{"formula": "α-quartz-type beryllium fluoride", "xc": "r²SCAN+D4", "calculated E_g [eV]": 9.43}
{"formula": "InGa2AlO6", "sg": "R3", "xc": "DFT-LDA", "electron band mass [mₑ]": 0.27}
{"formula": "ilmenite sodium antimonate(10-11) surface", "sg": "R-3", "case": "13.5 Å thick film", "xc": "DFT (r2SCAN)", "ionization energy [eV]": 6.65}
{"formula": "Sn2Pt2S4Te3Se", "case": "2D sheet", "xc": "rev-vdW-DF2", "remark": "doubtful", "E_vac − E_CBM [eV]": 4.80}
{"formula": "fluorite cadmium fluoride(110) surface", "sg": "Fm-3m", "case": "3.9 Å thick film", "xc": "HSE06@PBE", "E_vac − E_CBM [eV]": 4.34, "lab value": "CdF2 (fluorite, Fm-3m): electron affinity 4 eV (single crystal, photoemission yield)"}
{"formula": "SnGe3", "sg": "P63mc", "case": "Ga substituting for Ge (next to 3 Ge and 1 Sn), 16.7% Ga", "xc": "DFT-LDA", "electronic density of states near the Fermi level (within about 0.4 eV) [states/eV per atom]": 0.280}
{"formula": "silver nitrite", "sg": "Imm2", "case": "2D sheet, 1-layer-thick film", "xc": "LAK", "ionization energy [eV]": 6.64}
{"formula": "HfTiMo2Si4", "sg": "C2/m", "xc": "DFT (PBEsol)", "electronic density of states near the Fermi level (within about 0.2 eV) [states/eV per atom]": 0.296}
{"formula": "In2GaAlP4", "sg": "Pmm2", "case": "neutral In-on-Ga antisite (InGa), 32-site supercell", "xc": "HSE06@PBE", "calculated largest E_g near the Fermi energy [eV]": 1.932, "calculated E_gap (HOMO-LUMO) [eV]": 1.932, "lab value": "undoped Al0.25Ga0.25In0.5P (alloy, F-43m): band gap 2.25 eV (disordered alloy, at direct-indirect crossover composition)"}
{"formula": "GaAlP2(11-20) surface", "sg": "R3m", "case": "5.8 Å thick film", "xc": "PBE+D3(BJ)", "E_vac − E_CBM [eV]": 5.04}
{"formula": "wurtzite aluminum nitride", "sg": "P63mc", "xc": "HSE06@PBE", "calculated largest E_g near the Fermi energy [eV]": 5.390, "calculated E_gap (HOMO-LUMO) [eV]": 5.390, "lab value": "band gap 6.05 eV (2H, direct)"}
{"formula": "Cu2TlTe2", "sg": "I4/mmm", "case": "neutral Tl monovacancy (VTl), 25-atom host supercell, chemical potentials taken from the elemental phases", "xc": "DFT (PBEsol)", "formation enthalpy [eV]": 0.50}